First-principles data

BI₃ (P6₃/m, no. 176) / HSE06+BSE / electron–hole binding energy of the lowest direct excitonic state 2.209 eV / lowest optically allowed excitonic transition energy 2.952 eV
TiPtSn₂S₈ (P2/m, no. 10) / DFT-LDA (remark: doubtful: the gap is so narrow that the bands may be inverted) / mh* (harmonic average over directions) 0.795 mₑ
RbGeBi (P6₃mc, no. 186) / GGA-PBEsol / lowest zone-center optical phonon frequency (negative if imaginary) 24.25 1/cm
ordered Ga₀.₆Al₀.₄P₀.₈As₀.₂ (R3m, no. 160) / MS1 / volume 21.0 Å^3/atom
Y₆UO₁₂ (R3̄, no. 148) / HSE06 hybrid DFT / calculated band-gap energy 3.78 eV
Sc₂RuAlO₆ (R3̄, no. 148) / WC (remark: doubtful: it includes the strain energy of another functional's geometry) / formation energy from the elements -2.78 eV per atom
Hf₆Ga₂C (P4/mmm, no. 123) / MS2 (remark: doubtful: it includes the strain energy of another functional's geometry) / formation energy from the elements -0.39 eV per atom
Ni3Sn4 (P-3m1) / GGA-PBEsol / formation energy from the elements -0.18 eV per atom [observed: Ni3Sn4 (phase not stated): formation enthalpy -168 kJ/mol (298 K, nominal composition Ni0.42Sn0.58, tin solution calorimetry)]